First-principles data

Crystal; Space group; Functional; Result
I10RuY6; P-1; r²SCAN+rVV10; "V_zz(Ru) 40.1 ×10²¹ V/m²; η_Q(Ru) 0.04; size of the Ru NMR quadrupolar coupling C_Q 446 MHz; highest Ru NQR frequency 134 MHz"
CsSnI2Cl; Cm; r²SCAN+rVV10; cell volume per atom 42 A^3/atom
Mg2Pd9Cu; P4/mmm; r²SCAN; "elastic stiffness C11 186 GPa; elastic stiffness C12 136 GPa; elastic stiffness C13 138 GPa; elastic stiffness C33 188 GPa; elastic stiffness C44 68.7 GPa; elastic stiffness C66 65.0 GPa"
MgS2Zn; P3m1; r²SCAN; calculated band gap E_g 3.0 eV
Au4MoPd5; P4/mmm; r²SCAN; E_form -0.1 eV/atom
GeNa2Se3; P21/c; r²SCAN+rVV10; E_form -0.9 eV/atom
SrCa3Pt8; R3m; r²SCAN; "per-atom electron population of the occupied Pt(5d) states 9.2; centroid of the occupied Pt 5d PDOS (E_F = 0) -3.37 eV"
I4RbTlZn; P21/m; r²SCAN+rVV10; "V_zz(Rb) -2.43 ×10²¹ V/m²; η_Q(Rb) 0.40; size of the Rb NMR quadrupolar coupling C_Q 7.85 MHz; highest Rb NQR frequency 4.03 MHz; V_zz(Tl) -3.84 ×10²¹ V/m²; η_Q(Tl) 0.08"
Ge3Li2Nd2; Cmcm; r²SCAN; "L* 75; CIE a* -1; CIE 1976 b* coordinate 3; CIE 1976 a,b chroma 3"
Cd3F8Tl2; C2/m; r²SCAN; cell volume per atom 19 A^3/atom
LaMgMnSnO6; Pc; r²SCAN+U; elastic stiffness C46 -1.9 GPa
Cs4IrO6; R-3c; HSE; calculated minimum direct band gap 1.23 eV
MnNiTe4; P2/m; r²SCAN+rVV10; "per-atom electron population of the occupied Ni(3d) states 8.8; centroid of the occupied Ni 3d PDOS (E_F = 0) -2.53 eV; per-atom electron population of the occupied Mn(3d) states 5.5; centroid of the occupied Mn 3d PDOS (E_F = 0) -3.43 eV; per-atom electron population of the occupied Te(5s) states 1.9; centroid of the occupied Te 5s PDOS (E_F = 0) -11.58 eV"
La5Ru2Sn; I4/mcm; r²SCAN; "intraband plasma frequency 2.29 eV; RMS Fermi velocity 2.32 ×10⁵ m/s; electrical resistivity times electron MFP 23.6 ×10⁻¹⁶ Ω m²; plasma frequency along the direction where it is lowest 2.05 eV; maximum plasma frequency 2.40 eV; electrical resistivity times electron mean free path (ρ·λ) for transport along the best axis 21.9 ×10⁻¹⁶ Ω m²"
Mn2O5Sc; Pbam; r²SCAN+U; magnetic moment per atom 0.0 μ_B/atom
LaRuSn3; I4mm; r²SCAN; Fermi-level density of states 0.40 per eV per atom